First-principles data

When Bi2Ir2O7 (Fd-3m) is calculated with PET-MAD-S 1.6 (machine-learned potential), the cell volume per atom is 12.6 Å³ per atom.

When Ge3S2Te4 (#156) (keeping the Hf3S2Te4 lattice) is calculated with r²SCAN+D3(BJ), the density of states within about 0.2 eV of the Fermi energy is 0.532 states/eV per atom.

We ran BEEF-vdW on SiTe2 (#140) and found that its cell volume per atom is 27.3 Å³ per atom.

We ran EAM (force field) on Ti3Mo4 (I4/mmm) and found that its G_VRH is 86.05 GPa, its aggregate Young's modulus Y (VRH) is 223.6 GPa, its C11 is 299.8 GPa, its C12 is 141.9 GPa, its C13 is 140.5 GPa and its C33 is 238.5 GPa.

We ran HSE06 on ScSi2 (#63) ([010]–[100] shear strain: +1.5%) and found that its density of states within about 0.2 eV of the Fermi energy is 0.297 states/eV per atom, its strain energy Es is 1.092 meV per atom and its τ is 1.369 GPa.

We ran r2SCAN on TaCo2Al (#225) (biaxially strained by +1% in the (001) plane) and found that its cell volume per atom is 13.1 Å³ per atom.

When Zn7Cu (#69) is calculated with HSE06, the cell volume per atom is 14.6 Å³ per atom.

We ran DD-RSH-CAM on Mg2TiSiN4 (#31) and found that its calculated energy gap is 4.80 eV.

When GeAs2Te4 (R-3m) (-0.5% biaxial strain in the (0001) plane) is calculated with r²SCAN+rVV10, the a-axis length is 4.069 Å, the lattice parameter c is 40.54 Å, the crystallographic density Dx is 6.281 g/cm3, the average nearest-neighbour interatomic distance is 2.870 Å, the d_min(Te–first shell) is 2.825 Å and the maximum first-shell bond length around tellurium is 2.996 Å. When unstrained GeAs2Te4 (trigonal, R-3m) is measured, a = 4.083, c = 40.38 Å and the density is 6.26 g/cm³ (X-ray density).

When Y3Ta2N5O2 (#139) (keeping the La3Ta2N5O2 lattice) is calculated with r2SCAN, the orientationally averaged effective hole mass (harmonic average) is 0.832 m0.

When Ca3Ag2Ga (#123) (biaxially strained by +1% in the (100) plane) is calculated with PET-MAD-S 1.6 (machine-learned potential), the cell volume per atom is 24.9 Å³ per atom.

We ran DD-RSH-CAM on K2PbI4 (Imma) and found that its calculated direct band gap is 2.325 eV.